Simulation summary

With r2SCAN+rVV10, we obtain for Sn(100)/quartz-type SiO2(0001) an equilibrium interface separation deq of 3.42 Å.
Calculations on Ga(010)/YF3(010) with r2SCAN+rVV10 yield an equilibrium interface separation deq of 2.92 Å.
With r2SCAN+rVV10, we obtain for Y(0001)/KCl(001) an equilibrium interface separation deq of 3.24 Å.
With r2SCAN+rVV10, we obtain for TiN(001)/KCl(001) an equilibrium interface separation deq of 3.07 Å.
Calculations on Rh(001)/YAlO3(010) with r2SCAN+rVV10 yield an equilibrium interface separation deq of 2.02 Å.
Calculations on Tl(0001)/SrO(001) with r2SCAN+rVV10 yield an equilibrium interface separation deq of 3.03 Å.
Calculations on Pt(001)/quartz-type SiO2(0001) with r2SCAN+rVV10 yield an equilibrium interface separation deq of 2.99 Å.
Calculations on Sb(0001)/β-gallia-type Ga2O3(100) with r2SCAN+rVV10 yield an equilibrium interface separation deq of 3.03 Å.